HfSi3O8 [P2/m] by PBE0@PBE => calculated smallest direct gap 4.454 eV